formula & symmetry & case & method & remark & result \\
\hline
free-standing SLG & - & one impact of a neutral 5 eV Cl atom, incident along the normal, on a line that passes 1.10 Å from C at the top and 1.11 Å from C at the top, slab at 0 K, at the moment of the greatest force on the projectile & r2SCAN molecular dynamics & one trajectory, not a mean & net force on the projectile 10.0 eV/Å; d(projectile–nearest C) 2.02 Å; depth of the projectile relative to the highest host atom (positive below, negative above) -1.57 Å; instantaneous projectile kinetic energy 0.76 eV \\
gaseous AlHPh & - & name: hydrido(phenyl)aluminium & G0W0@ωB97X-D3(BJ)//ωB97X-D3(BJ) & not checked against measurements & negative of the energy of occupied level 7 relative to vacuum, counted from the highest, degenerate levels grouped 12.6 eV; negative of the energy of occupied level 8 relative to vacuum, counted from the highest, degenerate levels grouped 12.9 eV; negative of the energy of occupied level 9 relative to vacuum, counted from the highest, degenerate levels grouped 13.9 eV; negative of the energy of occupied level 10 relative to vacuum, counted from the highest, degenerate levels grouped 14.2 eV; negative of the energy of occupied level 11 relative to vacuum, counted from the highest, degenerate levels grouped 14.5 eV; negative of the energy of occupied level 12 relative to vacuum, counted from the highest, degenerate levels grouped 14.9 eV \\
gas-phase ligand exchange Co(Me-amd)2 + Zn(C2H5)2 → Co(Me-amd)(C2H5) + Zn(Me-amd)(C2H5) & - & Me-amd: N,N'-dimethylacetamidinate & collision-limit rate theory on ωB97M-V//ωB97X-D3(BJ) & not checked against measurements; no saddle was found, and the real rate may be far lower; a ground state's spin is unsure & log10 of an upper limit on the rate constant (cm³ molecule⁻¹ s⁻¹) at 100 °C in the high-pressure limit -17.2; log10 of an upper limit on the rate constant (cm³ molecule⁻¹ s⁻¹) at 200 °C in the high-pressure limit -15.3; log10 of an upper limit on the rate constant (cm³ molecule⁻¹ s⁻¹) at 300 °C in the high-pressure limit -14.1; log10 of an upper limit on the rate constant (cm³ molecule⁻¹ s⁻¹) at 400 °C in the high-pressure limit -13.2 \\
β-Si$_{3}$N$_{4}$(0001) surface terminated with 6.0 NH$_{2}$ and 6.0 NH per nm² & - & band of the Si-N stretch of NH2 bonded to Si (mixed with the motion of the slab's own bonds; the higher in wavenumber of 2 such; 2 modes per cell) at the reacting site after the step Ru(chd)(CO)3 → Ru(chd)(CO)2* + CO (chd = 1,3-cyclohexadiene), 1.5 nm² cell & r2SCAN+rVV10 & such values missed their lab check in r2SCAN+rVV10; the product may have lower forms & position of the band's lowest-lying mode in the harmonic approximation 858 cm^-1; highest harmonic frequency in the band 868 cm^-1 \\
low-density amorphous structure of InGaZnO$_{4}$ at 5.24 grams per cubic centimetre & - & O atom (bonded to 2 In and 2 Zn; 3.39 Å from the defect) at an O vacancy with one H 3.1 Å away (charge -1; as H on metal; the missing O was bonded to 1 In, 2 Ga and 1 Zn; the metals nearest to the vacant site are Zn at 1.6 Å, In at 2.0 Å, Ga at 2.3 Å, In at 3.2 Å and Ga at 3.4 Å) & HSE06 on r2SCAN geometries & such values missed their lab check; a learned potential made the glass; it may ionize in a larger cell; metals trap two of the electrons, and in HSE06 such forms are almost never as stable as charge +1 & ¹⁷O quadrupole coupling C_Q (eQV_zz/h) 4.02 MHz \\
gas-phase reaction CoCp2 + C6H5OH → Co(OC6H5)Cp + CpH & - & second reactant: a molecular model of a phenolic hydroxyl; surface modeled: an oxidised carbon mask, or a resist & r2SCAN-D4//ωB97X-D3(BJ) & not checked against measurements; the saddle lies below the separated products & enthalpy of activation at 298 K relative to the separated reactants on the quartet path 80.0 kJ mol⁻¹ \\
arsenic dangling bond backed by two gallium atoms in the vicinity of the interface of Al$_{2}$O$_{3}$ with arsenic-terminated GaAs(001) & - & 0.7 Å into the GaAs from interface 1, the upper As-terminated (001) face of GaAs against Al2O3, total charge 0, reaction: As-H + H′2 → As-H′ + HH′ & HSE06 & one path at one site in one model; an end point may not be fully relaxed; the path dips below its start; not checked against measurements & initial-state energy relative to the isolated neutral passivated site and gas-phase H$_{2}$ 0.41 eV \\
alpha-Al2O3 & R-3c & F on O's site next to Y on Al's site, in its lowest form at each charge & HSE06 & not checked against measurements & lowest eigenvalue of the elastic dipole tensor in charge state +1, with the Fermi level at the VBM (positive for lattice expansion) 19.8 eV; elastic dipole tensor, middle principal component, q = +1, E$_{F}$ at VBM, positive if the defect expands the lattice 23.2 eV; maximum principal elastic dipole, charge +1, E$_{F}$ − E$_{VBM}$ = 0 (positive for expansion) 25.8 eV \\
organosilicate glass (SiCOH) with one methyl group to each Si (modelled as Si22C22O33H66) & - & reaction Si-CH3 + CH3OH → Si-OCH3 + CH4 of one molecule with one Si-CH3 bond, mean over 3 typical bonds & r2SCAN+rVV10 & this method missed its lab check on reaction energies; the glass is a bond-switching model & reaction energy ΔE (from the isolated molecule and bare glass, byproduct released as gas, negative if favorable) -1.26 eV \\
post-reaction complex of the abstraction Si(OCH$_{3}$)$_{4}$ + F → Si(OCH$_{2}$)(OCH$_{3}$)$_{3}$ + HF in the gas phase & - & doublet & ωB97X-D3(BJ) & - & distance between the C and H atoms whose bond is broken in the reaction 4.17 Å; Mayer bond order of the C–H bond broken in the reaction 0.00; r(F–H) for the bond made in the reaction 0.95 Å; Mayer bond order for the fluorine–hydrogen bond established in the course of the reaction 0.92 \\
potassium interstitial in amorphous ZnSnO$_{3}$ & - & charge +1, Fermi level at mid-gap, mean over cells' lowest sites & r²SCAN & not checked against measurements; a learned potential made the glass & solution energy with bulk potassium as the reference state -2.10 eV; solution energy (atomic K reference) -2.94 eV \\
3C-silicon carbide & - & chromium atom occupying a silicon lattice site, 3C polytype, charge +1, spin 1/2, about D2d symmetry, nucleus: C with 1 Cr at 1.90 Å and 3 Si at 1.90 to 1.92 Å, 1.9 Å from the atom with the most spin, mean of 4 alike & HSE06 & - & ¹³C hyperfine A-tensor eigenvalue closest to zero -24.4 MHz; intermediate-magnitude principal value of the ¹³C hyperfine tensor -31.0 MHz; principal ¹³C hyperfine coupling constant of largest magnitude -34.6 MHz; core contribution to A$_{iso}$(¹³C) 8.52 MHz \\
near-interface O dangling bond bonded to two Al for a-Al$_{2}$O$_{3}$ on 1L-WSe$_{2}$ & - & 1.3 Å into the amorphous Al2O3 from interface 1, total charge 0, reaction: O-H → bare O + H on a nearby anion & HSE06+D3(BJ) + transition-state theory with a kT/h prefactor & one path at one site in one model; may include a change elsewhere in the stack; not checked against measurements & log10 of the zero-point-energy-corrected forward reaction frequency in Hz (s⁻¹) at 125 °C 7.4; log10 of the zero-point-energy-corrected forward reaction frequency in Hz (s⁻¹) at 400 °C 9.9; log10(k$_{rev}$/s⁻¹) with zero-point energy correction at 125 °C 8.4; log10(k$_{rev}$/s⁻¹) with zero-point energy correction at 400 °C 10.5 \\
the reaction AlI3* + CuCl* → AlClI3* + Cu* on Al/Cu-terminated η2-CuAl(001) (axes b < c < a) & - & - & rev-vdW-DF2 & this method puts whole depositions too far uphill & ΔE$_{rxn}$ (species adsorbed separately) 0.26 eV \\
Si$_{0.5}$Ge$_{0.5}$(100) with each dimer bearing OH at its Si end and H at its Ge end, on alternating sides from dimer to dimer along the row & - & band of the Ge-H stretch of GeH bonded to Ge and two Si (one mode per cell) at the reacting site after the step O-H* + Hf(NMe2)4 → O-Hf(NMe2)3* + HNMe2, 1.2 nm² cell & GGA-PBEsol & not checked against measurements; one random arrangement of the alloy; the product may have lower forms & I$_{IR}$ per cell (E ⊥ surface) 28 km/mol \\
amorphous Al2SiO5 & - & reaction Al-O + HBr → Al-Br + H-O of one molecule with one Al-O bond, at one 1.81 Å bond picked as typical, with the attacked Al bonded to 4 O, and the leaving O to 3 Al at angles of 110° and 115° to the bond & rev-vdW-DF2 on r2SCAN+rVV10 geometries & barely checked against measurements; a learned potential made the glass; other bonds change too; probably about 0.2 eV too low, to judge by coupled cluster on molecules; the search is unsure in glasses with a metal; the attacked bond doesn't fully break & relative TS energy ΔE$_{TS}$ (w.r.t. the gas-phase reactant and guest-free glass) 2.98 eV; activation energy relative to the molecule's lowest-energy state next to the bond 0.95 eV \\
As$_{4}$Cl$_{2}$Cu$_{4}$La$_{5}$O$_{4}$ & I4/mmm & r2SCAN structure & PBEsol + Boltzmann transport with a constant mean free path & not checked against measurements & transverse ordinary magnetoresistance Δρ/ρ$_{0}$ (three-axis mean, B × mean free path = 100 T·nm) 2.9 %; transverse ordinary magnetoresistance Δρ/ρ$_{0}$ (three-axis mean, B × mean free path = 1000 T·nm) 140 %; orbital Δρ$_{∥}$/ρ$_{0}$ averaged over three axes at Bℓ = 100 T·nm 2.1 %; orbital Δρ$_{∥}$/ρ$_{0}$ averaged over three axes at Bℓ = 1000 T·nm 18 % \\
CoSi & P213 & cleavage on the (100) plane, B20 structure & r²SCAN & this method missed its lab check; r2SCAN probably overstates the clean faces' magnetism; leaves out plastic flow and lattice trapping & ideally brittle (Griffith) mode I toughness, minimised over crack front orientation 1.21 MPa m^0.5; Griffith K_Ic for the toughest crack-front direction 1.22 MPa m^0.5 \\
amorphous indium gallium oxide with an atomic In:Ga ratio of 1:2 & - & O atom (bonded to 2 In and 1 Ga; 2.80 Å from the defect) at an O vacancy holding one H (charge +1; as H on metal; the missing O was bonded to 3 Ga; nearest metals Ga at 1.6 Å, Ga at 2.8 Å, Ga at 2.9 Å, In at 3.1 Å and Ga at 3.5 Å) & r²SCAN & such values missed their lab check; a learned potential made the glass; the sign means little, as η is near 1 & ¹⁷O quadrupole coupling C_Q (eQV_zz/h) -4.02 MHz; η (EFG) 0.90 \\
gaseous HfF2(NH3) & - & name: amminedifluorohafnium & binary-encounter-Bethe (BEB) theory on G0W0 levels//ωB97X-D3(BJ) & not checked against measurements; the spin-orbit correction may lower a closed shell slightly too much & Maxwellian electron-impact ionization rate coefficient at T$_{e}$ = 2 eV 2.3e-15 m³/s; Maxwellian electron-impact ionization rate coefficient at T$_{e}$ = 3 eV 8.6e-15 m³/s; Maxwellian electron-impact ionization rate coefficient at T$_{e}$ = 5 eV 3e-14 m³/s; Maxwellian electron-impact ionization rate coefficient at T$_{e}$ = 10 eV 1e-13 m³/s \\
breaking of the silicon-silicon bond in SiF$_{3}$-SiH$_{3}$ (a molecular model of silicon) by the NH$_{2}$O⁻ ion in water & - & 3 further explicit waters, etchant at 1 mol/L, associative path & PBE0-D3(BJ)/SMD//B3LYP-D4 & this method missed its lab check & ΔG(TS4) vs. separated reactants (Si-O formation, 25 °C) -37.2 kJ mol⁻¹; free energy ΔG of the fourth reaction intermediate referenced to infinitely separated reactants (adduct, 25 °C) -52.2 kJ mol⁻¹; Gibbs energy of the fifth transition state relative to the separated reactants (Si-Si breaks, 25 °C) -26.5 kJ/mol; Gibbs energy of the fifth intermediate relative to the separated reactants (with the bond broken and a new group on the center, 25 °C) -51.5 kJ/mol; free energy of the sixth TS referenced to infinitely separated reactants (H transfer) at 25 °C -52.3 kJ mol⁻¹; ΔG of the product complex vs. separated reactants (25 °C) -151.0 kJ mol⁻¹ \\
cleavage of the Si–Si bond in the Si cluster model SiF$_{3}$-SiH$_{2}$SiH$_{3}$ by HF in water & - & 3 further explicit waters, etchant at 1 mol/L, associative path & PBE0-D3(BJ)/SMD//B3LYP-D4 & this method missed its lab check; the change with temperature is unreliable; B3LYP-D4 and ωB97M-V disagree, so the saddle may be misplaced & log10 of the per-bond transition state theory rate in s⁻¹ at 80 °C in 1 M etchant -2.5 \\
FE PbZr$_{0.5}$Ti$_{0.5}$O$_{3}$ (tetragonal, P4mm, (001) orientation) contacted on both sides by TiN(001) electrodes shorted together & - & 17 cation planes thick, ending in PbO, ordered alloy, rock-salt TiN strained to fit the film, abrupt single-domain model, planes counted from the interface that the polarization points away from & r2SCAN+rVV10 & not checked against measurements; the electrode is strained by up to 5.5% & local cation–anion polar displacement normal to the interface at cation plane 7 0.51 Å; local cation–anion polar displacement normal to the interface at cation plane 8 0.38 Å; local cation–anion polar displacement normal to the interface at cation plane 9 0.51 Å; local cation–anion polar displacement normal to the interface at cation plane 10 0.38 Å; local cation–anion polar displacement normal to the interface at cation plane 11 0.51 Å; local cation–anion polar displacement normal to the interface at cation plane 12 0.38 Å \\
gas-phase ion-pair formation e⁻ + Sb(NEtMe)2(OH) → Sb(NEtMe)(OH)⁻ + NEtMe⁺ (rearranged) + e⁻ & - & - & r2SCAN-D4//ωB97X-D3(BJ) & not checked against measurements & thermodynamic energy threshold E$_{thr}$ at 0 K 6.53 eV \\
near-surface diffusion of F deeper into Al/Co-terminated CoAl(110) & - & the most weakly bound atom of an adsorbed layer of 4.4 F atoms/nm² (3 per cell), with the others left on the surface, from its most stable site up to 2.15 Å deep to that 2.15 to 4.3 Å deep & rev-vdW-DF2 & not checked against measurements; a lower route may have been missed; the saddle leads to a state with a displaced host atom; not the effective barrier, as the route passes a lower minimum that would trap the atom & energy of the saddle point relative to the starting site, without zero-point energy 0.11 eV \\
clean Ir(111) surface & - & C atom (bonded to 2 H, N and C; C-N 1.47 Å, C-C 1.52 Å; one of 3 alike) of intact adsorbed Zr(NEtMe)4, coverage 0.63 per nm² & r2SCAN+rVV10 & - & shortest C-H bond distance 1.10 Å; length of the longest carbon–hydrogen bond 1.12 Å; z − z(top heavy atom of the adsorbate-free surface) 2.7 Å \\
gallium(III) nitride & - & ruthenium atom occupying a gallium lattice site, charge 0, spin 1/2, about Cs symmetry, nucleus: Ga with 4 N at 1.94 to 1.95 Å, 3.17 Å from the atom with the most spin, mean of 2 alike & PBEsol on HSE06 geometries & - & e²qQ/h for ⁶⁹Ga -3.77 MHz; Voronoi spin population of the atom 0.002 electrons \\
W4 adsorbed on the α-cristobalite SiO$_{2}$(101) surface with 4.9 Si-H groups per nm² & - & lowest form found, unreacted with the surface & rev-vdW-DF2 & the same calculation in r2SCAN+rVV10 missed its lab check; rests on an intact structure that is metastable against reacting with the surface & per-atom dissociation energy of the supported cluster into isolated adatoms 3.97 eV; binding energy of one atom to the rest of the adsorbed cluster, relative to an isolated adatom (positive if bound) 5.69 eV; excess energy per atom relative to the bulk metal 4.36 eV; binding energy per atom relative to free atoms (positive = bound) 4.37 eV \\
Si(100)-(2×1), with one NH2 and one H on each dimer, and every NH2 on the same side of the row & - & Cl atom (in ClH2Si; bonded to Si; accepting an H bond from N) of the adsorbed product of the step N-H* + SiH2Cl2 → N-SiH2Cl* + HCl, coverage 0.85 per nm² & PBEsol ΔSCF on r2SCAN+rVV10 geometries & its lab check passed, but had no case like this; the product may have lower forms & binding energy E$_{b}$ of the chlorine 2p3/2 level with respect to the vacuum level of the surface without adsorbates (calibrated to one measured line) 204.16 eV \\
cassiterite (stannic oxide) & - & cobalt atom occupying a tin lattice site, charge -1, spin 2, about D2h symmetry, nucleus: Sn with 6 O at 2.04 to 2.09 Å, 3.15 Å from the atom with the most spin, mean of 2 alike & HSE06 & the isotropic part lacks core polarization & A(¹¹⁹Sn) principal value (smallest in magnitude) 36.4 MHz; intermediate-magnitude principal value of the ¹¹⁹Sn hyperfine tensor 36.8 MHz; largest-magnitude ¹¹⁹Sn A-tensor principal component 38.3 MHz \\
amorphous In-Ga-Zn oxide (In:Ga:Zn = 1:4:1) & - & Ga atom (bonded to 4 O; 2.62 Å from the defect) at interstitial H (charge -1; as H on metal; nearest metals Zn at 1.7 Å, Zn at 1.7 Å, Ga at 2.6 Å, Ga at 3.1 Å and In at 3.3 Å) & LAK on r2SCAN geometries & such values missed their lab check; a learned potential made the glass; usually not the lowest form at this charge & nuclear quadrupole coupling constant C_Q of ⁷¹Ga -15.1 MHz \\
sinoite (disilicon dinitride oxide) & - & defect pair of a carbon atom occupying a nitrogen lattice site and a phosphorus atom occupying a silicon lattice site, charge +1, C1 symmetry, atom: the defect's C, with 1 P and 2 Si as neighbours & r²SCAN & - & on-site force constant along the stiffest axis (all other atoms fixed) 39.8 eV/Å²; self-force constant along the middle principal axis with the rest of the lattice frozen 33.1 eV/Å²; self-force constant along the softest principal axis with the rest of the lattice frozen 8.77 eV/Å² \\